trigonal CaMg₅P₄ in No. 164 by HSE → stiffness matrix element C13 30.66 GPa, stiffness matrix element C33 107.0 GPa, stiffness matrix element C44 37.68 GPa, Poisson's ratio (Voigt–Reuss–Hill average) 0.264, polycrystalline longitudinal elastic wave velocity v_l 6.906 km s⁻¹, transverse sound velocity v_t of the polycrystalline aggregate 3.912 km s⁻¹
monoclinic BaBi₅ in No. 12 by GGA-PBEsol → atomic volume 33.3 Å3/atom
Cd2HgSe2Te in Cm by revTPSS (remark: doubtful: it includes the strain energy of another functional's geometry) → E_form -0.36 eV/atom
tetragonal ZnTaN₂ in No. 141 by r²SCAN → D(E) averaged from about 0.2 eV below to about 0.2 eV above E_F 0.209 states/eV per atom